Computed values

Task: estimate the the bands' velocities (r2SCAN, with PBEsol's spin-orbit correction) result for NaPtGe3 [I4mm].
Answer: Drude plasma frequency from r2SCAN, SOC-corrected where applicable 4.68 eV

Task: estimate the the bands' velocities (r2SCAN, with PBEsol's spin-orbit correction) result for In4IrCa [No. 51].
Answer: Drude plasma frequency from r2SCAN, SOC-corrected where applicable 3.31 eV

Q: What does the bands' velocities (r2SCAN, with PBEsol's spin-orbit correction) give for AlTa2TiC2 [No. 194]?
A: The Drude plasma frequency from r2SCAN, SOC-corrected where applicable is 3.74 eV.

Task: estimate the the bands' velocities (r2SCAN, with PBEsol's spin-orbit correction) result for La4GeTe3 [No. 139] (spin-orbit: if heavy).
Answer: Drude plasma frequency from r2SCAN, SOC-corrected where applicable 3.56 eV

Q: What does the bands' velocities (r2SCAN, with PBEsol's spin-orbit correction) give for Hf3C2S [P63/mmc]?
A: The Drude plasma frequency from r2SCAN, SOC-corrected where applicable is 3.02 eV.

Q: What does the bands' velocities (r2SCAN, with PBEsol's spin-orbit correction) give for OsAl [Pm-3m]?
A: The Drude plasma frequency from r2SCAN, SOC-corrected where applicable is 7.87 eV.

Task: estimate the the bands' velocities (r2SCAN, with PBEsol's spin-orbit correction) result for NiHf6Sb2 [No. 189].
Answer: Drude plasma frequency from r2SCAN, SOC-corrected where applicable 3.27 eV

Task: estimate the the bands' velocities (r2SCAN, with PBEsol's spin-orbit correction) result for L12 Pt3Y.
Answer: Drude plasma frequency from r2SCAN, SOC-corrected where applicable 4.57 eV

Task: estimate the the bands' velocities (r2SCAN, with PBEsol's spin-orbit correction) result for Sc10Tl4O3 [I4/mmm].
Answer: Drude plasma frequency from r2SCAN, SOC-corrected where applicable 2.03 eV

Q: What does the bands' velocities (r2SCAN, with PBEsol's spin-orbit correction) give for Th3Y [No. 12]?
A: The Drude plasma frequency from r2SCAN, SOC-corrected where applicable is 4.37 eV.

Task: estimate the the bands' velocities (r2SCAN, with PBEsol's spin-orbit correction) result for rock-salt gallium monotelluride.
Answer: Drude plasma frequency from r2SCAN, SOC-corrected where applicable 7.58 eV

Q: What does the bands' velocities (r2SCAN, with PBEsol's spin-orbit correction) give for L12 Ir3Sc [No. 221]?
A: The Drude plasma frequency from r2SCAN, SOC-corrected where applicable is 5.55 eV.